According to GGA-PBE, ScO (Fm-3m) has a volume of 11 Å³ per atom. According to PBEsol+DMFT at 600 K, paramagnetic, Li3Ni4MnO8 (P-1, no. 2) (double counting: following, kelvin: 600) has a paramagnet's gap by DMFT of 0.5 eV, a paramagnet's largest lasting local moment along one axis by DMFT of 2.9 μB and a largest instantaneous local moment along one axis by DMFT of 3.11 μB. According to r2SCAN meta-GGA, Nb4Co5Ni2Ga4 (I-42m, no. 121) has a largest atomic moment of 1.50 μB, a magnetisation of 0.38 T, a size of the spin polarisation at Fermi level of 3 % and a lead of parallel spins over the best other order of 13 meV per magnetic atom. According to r²SCAN+rVV10, Pb2Bi2Te4S (P-3m1) has a formation energy of -0.4 eV per atom.